Simulation summary

| Formula | Space group | Theory | Result |
|---|---|---|---|
| YRuSb | Pnma | r2SCAN | field gradient Vzz (Sb) 5.57 ×10²¹ V/m²; field gradient's asymmetry (Sb) 0.27; quadrupole coupling size (Sb) 73.2 MHz; highest NQR line (Sb) 21.6 MHz |
| β-zinc pyrovanadate | No. 12 | r2SCAN | field gradient Vzz (Zn) 6.07 ×10²¹ V/m²; field gradient's asymmetry (Zn) 0.02; quadrupole coupling size (Zn) 17.9 MHz; highest NQR line (Zn) 5.37 MHz; field gradient Vzz (V) 7.09 ×10²¹ V/m²; field gradient's asymmetry (V) 0.17 |